Simulation summary

12R-Cs2NaAlF6 | r2SCAN | rms displacement along one axis at 298 K (Cs) 0.120 Å | rms displacement along one axis at 298 K (Na) 0.115 Å | rms displacement along one axis at 298 K (Al) 0.093 Å | rms displacement along one axis at 298 K (F) 0.121 Å